DFT results

monoclinic KRbAl2Te4 (P2/m, monoclinic) by evGW0@r2SCAN → calculated smallest direct gap 3.461 eV
tetragonal MgIn2GeN4 (I-42m, tetragonal), ε_biax = -1% in the (100) plane by RS-DDH → calculated smallest direct gap 2.109 eV
rhombohedral Y2In2AlN5 (R-3m, rhombohedral) by r2SCAN+D3(BJ) → calculated smallest direct gap 2.071 eV
monoclinic ScBiSe3 (P21/m, monoclinic) by GLLB-SC → calculated smallest direct gap 2.193 eV